DFT results

When La2SF4 (R-3m) is calculated with r2SCAN meta-GGA, the principal component of the electric field gradient at the lanthanum site is 7.71 ×10²¹ V/m², the η of the EFG at La is 0.00, the La NQCC (absolute value) is 38.4 MHz, the highest La NQR frequency is 8.23 MHz, the principal component of the electric field gradient at the sulfur site is -1.27 ×10²¹ V/m² and the η of the EFG at S is 0.00.

When Sr2Pd15Bi2 (R-3m) is calculated with r2SCAN meta-GGA, the abs. cross section per particle volume (small sphere in water, 400–700 nm) is 16 μm²/μm³ and the abs. cross section per particle volume (small sphere in water, 700–1350 nm) is 4.2 μm²/μm³.

When Ta3C2 (R-3c) is calculated with r2SCAN meta-GGA, the ΔE_f is -0.65 eV/atom.

When Fe3Sb(PO4)6 (R3) is calculated with r2SCAN+U, the average Fe Bader charge is 2.10 e, the average Sb Bader charge is 3.32 e, the average P Bader charge is 3.91 e and the average O Bader charge is -1.38 e.

We ran r2SCAN+rVV10 on CaTe (Pm-3m) and found that its average Ca Bader charge is 1.47 e and its average Te Bader charge is -1.47 e.

We ran r2SCAN+U on NaSc2UO6 (R3) and found that its calculated min. direct gap is 2.51 eV and its calculated SOC-corrected band gap is 2.22 eV.

We ran r2SCAN meta-GGA on Ba2CuAu3 (Fmmm) and found that its width of the photon-energy range with hyperbolic dispersion is 0.00 eV and its average interband contribution to Im(ε) in the 800–2500 nm range is 16.

We ran r2SCAN meta-GGA on Mn2RhPt (P4/mmm) and found that its average Mn Bader charge is 0.86 e, its average Rh Bader charge is -0.61 e and its average Pt Bader charge is -1.10 e.

We ran HSE06 hybrid DFT on AgCuHgSiS4 (I-4) and found that its calculated min. direct gap is 1.46 eV, its calculated SOC-corrected band gap is 1.45 eV and its calculated minimum direct band gap with spin-orbit coupling is 1.45 eV.

When Ba4Cu3Ga (Pmm2) is calculated with r2SCAN meta-GGA, the n(Ga 4p) per atom summed over filled states is 3.3 and the occupied Ga 4p band centre relative to E_F is -1.25 eV.

We ran r2SCAN+rVV10 shifted to the HSE06 gap on C9H8S3 (P212121) and found that its refractive index at 589 nm for light polarized along a is 2.13, its refractive index n_b at 589 nm is 2.18 and its refractive index for 589 nm light polarised parallel to the c-axis is 1.86.

We ran r2SCAN+rVV10 shifted to the HSE06 gap on CdAl4S7 (Pmn21) and found that its n(0) is 2.06, its ε_∞ is 4.25, its refractive index at 589 nm is 2.13, its long-wavelength birefringence is 0.080, its birefringence value (Δn) at λ = 589 nm is 0.096 and its V-number is 21.